Calculated properties

HfSe₂ (Pa3̄) by rev-vdW-DF2 → Hill shear modulus 33.79 GPa, E_VRH 90.20 GPa, ΔE relative to Pnma 93.21 meV/atom, Poisson's ratio (Voigt–Reuss–Hill average) 0.335, longitudinal acoustic velocity (polycrystalline average) 4.151 km/s, polycrystalline transverse sound velocity 2.068 km/s
Sc₃RhIr₂Ge₃ (Amm2), same cell size and shape as Sc₃RhCo₂Ge₃ by GGA-PBEsol → density of states within about 0.2 eV of the Fermi energy 0.324 states/eV per atom
KHCl₂ (R3̄m) by GGA-PBEsol (remark: without LO-TO splitting) → highest phonon wavenumber at q = 0 (without LO–TO splitting) 991 cm⁻¹
FeRu₅Si₄ (P4/mmm) by GGA-PBEsol (remark: not the ground state) → second-order elastic constant C33 450.4 GPa, second-order elastic constant C44 82.27 GPa, highest spin moment of any atom 2.994 μB, Poisson's ratio (Voigt–Reuss–Hill average) 0.319, longitudinal acoustic velocity (polycrystalline average) 6.762 km/s, polycrystalline transverse sound velocity 3.485 km/s
BaYCu₂Si₂ (P3̄m1) by PET-OMat-S (machine-learned potential) → second-order elastic constant C44 31.72 GPa, Poisson's ratio (Voigt–Reuss–Hill average) 0.329, longitudinal acoustic velocity (polycrystalline average) 4.215 km/s, polycrystalline transverse sound velocity 2.130 km/s, Debye temperature (elastic) 254.8 K
MAX-phase Zr₂InN, under +4.5% shear between [0001] and [11̄00] by GGA-PBEsol → density of states within about 0.2 eV of the Fermi energy 0.411 states/eV per atom, energy relative to the unstrained structure 9.992 meV/atom, shearing stress (τ) 4.134 GPa
ordered Ta₀.₅Nb₀.₅C (P3̄m1) by DFT-LDA → calculated bandgap 0.00 eV
In₃Al₂P₄As (Imm2) by PET-OMat-S (machine-learned potential) → lowest optical phonon frequency at Γ (imaginary shown as negative) 53.48 cm⁻¹
Fe2CoGe (F-43m), +2% biaxial strain in the (110) plane by r²SCAN → mean atomic volume 11.9 Å3/atom
LiAcFeH₆ (P3m1) by GGA-PBEsol → mass density 5.700 g cm⁻³, average nearest-neighbor distance ⟨dNN⟩ 1.720 Å, a 4.701 Å, unit-cell edge length c 4.503 Å, mean distance between the lithium site and the 9 closest atoms 2.244 Å
C5H5NO3S (P21/c), at 3 GPa by rMS-RPBEl → conduction-band effective mass 1.89 m0
Na₂ScCrO₄ (P2/m) by MACE-MPA-0 (machine-learned potential) → bulk elastic modulus 114 GPa
TaCoNi₂Si₅ (Imm2) by PET-OMat-S (machine-learned potential) → bulk elastic modulus 158 GPa
Fe₂WCSn (P4/mmm), same cell size and shape as Fe₂CrCSn by PET-OMat-S (machine-learned potential) → second-order elastic constant C44 91.26 GPa, Poisson's ratio (Voigt–Reuss–Hill average) 0.307, longitudinal acoustic velocity (polycrystalline average) 6.056 km/s, polycrystalline transverse sound velocity 3.194 km/s, Debye temperature (elastic) 467.3 K
Pt₈CuAg (P4/m) by EAM (force field) → mean atomic volume 14.6 Å3/atom
Ta₂In₂C (R3̄m) by r2SCAN+SOC → formation energy -0.39 eV/atom